Simulation summary

When rhombohedral Sb1 Sc2 Se1 (R-3m) (at the lattice parameters of Sc2SbTe) is calculated with WC, the N(E) within ~0.2 eV of EF is 0.585 states/eV per atom and the mean Fermi speed is 4.246 10⁵ m/s. We ran r2SCAN meta-GGA on tetragonal Al4 V5 (I4/mmm) and found that its theoretical energy band gap is 0.00 eV. When rhombohedral barium chromate(V) (R-3m) (biaxially strained by +2.25% in the (10-10) plane) is calculated with AM05, the magnetic moment is 0.15 μ_B/atom. When delafossite AgAlO2 (R-3m) (+1.5% uniaxial strain along [11-20]) is calculated with SCAN, the average electron effective mass is 0.52 m₀. We ran r2SCAN meta-GGA on cubic Cd2 Si1 (Fm-3m) and found that its formation enthalpy is 0.21 eV per atom. We ran MACE-MPA-0 (machine-learned potential) on monoclinic ordered Ta0.25Nb0.75AsSe (C2) (pressure: 5 GPa) and found that its volume is 18.2 Å³ per atom. We ran vdW-DF-cx on tetragonal In1 Ir2 Ti2 (P4/mbm) (remark: doubtful: it includes the strain energy of another functional's geometry) and found that its formation enthalpy is -0.67 eV per atom. When orthorhombic Br1 Ni1 O1 (Pmmn) is calculated with BEEF-vdW, the volume is 17.8 Å³ per atom. When orthorhombic Nb1 Pt2 (Immm) is calculated with DFT (PBEsol), the polycrystalline shear wave velocity is 2.682 km s⁻¹ and the Debye temperature ΘD from the average sound velocity is 357.6 K. We ran HSE06 hybrid DFT on rhombohedral La1 Y4 (R-3m) and found that its N(E) within ~0.2 eV of EF is 1.342 states/eV per atom, its Hill-averaged shear modulus GH is 15.54 GPa, its Young's modulus E in the Hill approximation is 40.52 GPa, its C11 is 59.88 GPa, its C12 is 25.10 GPa and its C13 is 17.86 GPa. We ran HSE03 on trigonal Al1 In3 N6 Sc2 (P3m1) and found that its volume is 11.4 Å³ per atom. We ran HSE06 hybrid DFT on Tl2GeClBr5 (I4mm) and found that its volumetric mass density is 5.403 g/cm³, its mean distance to the closest neighbouring atom is 2.694 angstrom, its lattice parameter a is 7.413 angstrom, its c-axis lattice parameter is 10.25 angstrom and its average of the 12 shortest interatomic distances from the Tl site is 3.682 angstrom.